Calculated properties

Calculations on the (001) surface of GdCo2Ni2B (Cmm2) with RPBE (remark: on the GdNi2 side of (001), next to Co, Gd and Ni) yield a DFT-RPBE energy of side-by-side N₂ dissociation products of -0.67 eV.

Calculations on hexagonal Mn₄Sb₃Te(101̄0) (P6̄m2, #187) with RPBE (remark: on the Sb side of (10−10), next to Mn and Sb) yield a DFT-RPBE energy of side-by-side N₂ dissociation products of 3.40 eV.

Calculations on orthorhombic Al₅Co₆Fe(100) (Cmmm, #65) with RPBE (remark: on (100), next to Co and Fe) yield a DFT-RPBE energy of side-by-side N₂ dissociation products of -1.21 eV.

Calculations on monoclinic AlZnSr(001) (C2/m, #12) with RPBE (remark: on (001), next to Al and Sr) yield a DFT-RPBE energy of side-by-side N₂ dissociation products of -1.62 eV.